First-principles data

Crystal; Space group; Method; Result
O13P4Y2; C2221; DFT-r2SCAN; "elastic constant (C11) 154 GPa; elastic constant (C12) 22.2 GPa; elastic constant (C13) 30.2 GPa; elastic constant (C22) 136 GPa; elastic constant (C23) 67.0 GPa; elastic constant (C33) 162 GPa"
O10P2SrV2; Fdd2; r²SCAN+U and HSE06; "elastic constant (C11) 143 GPa; elastic constant (C12) 62.4 GPa; elastic constant (C13) 102 GPa; elastic constant (C22) 237 GPa; elastic constant (C23) 75.4 GPa; elastic constant (C33) 233 GPa"
Ag3S4V; Pmn21; DFT-r2SCAN; "elastic constant (C11) 63.2 GPa; elastic constant (C12) 47.5 GPa; elastic constant (C13) 53.7 GPa; elastic constant (C22) 66.9 GPa; elastic constant (C23) 55.3 GPa; elastic constant (C33) 99.4 GPa"
FeNb2NiSn2; I-42d; DFT-r2SCAN; "elastic constant (C11) 302 GPa; elastic constant (C12) 94.3 GPa; elastic constant (C13) 94.6 GPa; elastic constant (C33) 305 GPa; elastic constant (C44) 70.7 GPa; elastic constant (C66) 67.2 GPa"
ordered Mg0.25Cd0.75Te; Amm2; r²SCAN+rVV10 and r²SCAN; "elastic constant (C44) 18.9 GPa; elastic constant (C55) 19.0 GPa; elastic constant (C66) 7.9 GPa"
barium trisulfide (BaS3); P-421m; r²SCAN+rVV10 and r²SCAN; "elastic constant (C11) 69.5 GPa; elastic constant (C12) 37.8 GPa; elastic constant (C13) 24.2 GPa; elastic constant (C33) 68.9 GPa; elastic constant (C44) 28.5 GPa; elastic constant (C66) 40.2 GPa"
C12H16AgBF4N4O2; P-4; r²SCAN+rVV10 and r²SCAN; elastic constant (C16) 1.1 GPa
CaCuO3Sr; Imm2; r²SCAN and HSE06; "elastic constant (C44) 90.7 GPa; elastic constant (C55) 45.1 GPa; elastic constant (C66) 48.6 GPa"
Ag3F7Ge; Cm; DFT-r2SCAN; "elastic constant (C44) 6.0 GPa; elastic constant (C55) 17.3 GPa; elastic constant (C66) 12.8 GPa; elastic constant (C15) 8.7 GPa; elastic constant (C25) -9.3 GPa; elastic constant (C35) -7.9 GPa"
KLiSi2O5; P21; DFT-r2SCAN; "elastic constant (C44) 50.4 GPa; elastic constant (C55) 22.3 GPa; elastic constant (C66) 37.2 GPa; elastic constant (C15) 8.8 GPa; elastic constant (C25) -2.2 GPa; elastic constant (C35) 1.4 GPa"
ordered Mg0.5Cd0.5GeP2; I-4; DFT-r2SCAN; elastic constant (C16) -0.9 GPa
calcium monophosphide (CaP); P-6m2; DFT-r2SCAN; "elastic constant (C11) 112 GPa; elastic constant (C12) 46.8 GPa; elastic constant (C13) 13.4 GPa; elastic constant (C33) 111 GPa; elastic constant (C44) 28.5 GPa"
As2Ca4S; I-42d; DFT-r2SCAN; "elastic constant (C11) 105 GPa; elastic constant (C12) 22.4 GPa; elastic constant (C13) 19.9 GPa; elastic constant (C33) 91.8 GPa; elastic constant (C44) 23.3 GPa; elastic constant (C66) 24.8 GPa"
O8SnV3; Cm; r²SCAN+U and HSE06; "elastic constant (C11) 278 GPa; elastic constant (C12) 103 GPa; elastic constant (C13) 101 GPa; elastic constant (C22) 304 GPa; elastic constant (C23) 97.8 GPa; elastic constant (C33) 296 GPa"
ordered CdSiAs1.5P0.5; C2; DFT-r2SCAN; elastic constant (C46) 1.4 GPa
F3MoNa3O3; R3; DFT-r2SCAN; elastic constant (C15) -5.3 GPa
NaP2S6Sb; P21; DFT-r2SCAN; "elastic constant (C11) 31.3 GPa; elastic constant (C12) 12.4 GPa; elastic constant (C13) 10.6 GPa; elastic constant (C22) 22.4 GPa; elastic constant (C23) 12.6 GPa; elastic constant (C33) 25.9 GPa"
AsMgPSi; I212121; DFT-r2SCAN; "elastic constant (C11) 116 GPa; elastic constant (C12) 49.4 GPa; elastic constant (C13) 59.8 GPa; elastic constant (C22) 119 GPa; elastic constant (C23) 59.8 GPa; elastic constant (C33) 82.4 GPa"
Ag2BInSe4; I-4; DFT-r2SCAN; elastic constant (C16) -0.4 GPa
potassium thioantimonate (K3SbS4); Cmc21; r²SCAN+rVV10 and r²SCAN; "elastic constant (C11) 32.0 GPa; elastic constant (C12) 15.5 GPa; elastic constant (C13) 10.3 GPa; elastic constant (C22) 31.2 GPa; elastic constant (C23) 7.3 GPa; elastic constant (C33) 44.7 GPa"
BiIn2O6Sc; R3; DFT-r2SCAN; "elastic constant (C11) 264 GPa; elastic constant (C12) 148 GPa; elastic constant (C13) 111 GPa; elastic constant (C33) 188 GPa; elastic constant (C44) 59.7 GPa; elastic constant (C14) 3.8 GPa"
praseodymium formate (Pr(HCO2)3); R3m; DFT-r2SCAN; "elastic constant (C11) 130 GPa; elastic constant (C12) 67.5 GPa; elastic constant (C13) 52.4 GPa; elastic constant (C33) 125 GPa; elastic constant (C44) 31.4 GPa; elastic constant (C14) -9.7 GPa"
Dy2Be2GeO7; P-421m; DFT-r2SCAN; "elastic constant (C11) 298 GPa; elastic constant (C12) 130 GPa; elastic constant (C13) 94.5 GPa; elastic constant (C33) 294 GPa; elastic constant (C44) 79.1 GPa; elastic constant (C66) 105 GPa"
ZnGaAlTe4; I-4; r²SCAN+rVV10 and r²SCAN; "elastic constant (C11) 55.1 GPa; elastic constant (C12) 25.5 GPa; elastic constant (C13) 29.0 GPa; elastic constant (C33) 58.6 GPa; elastic constant (C44) 31.3 GPa; elastic constant (C66) 29.8 GPa"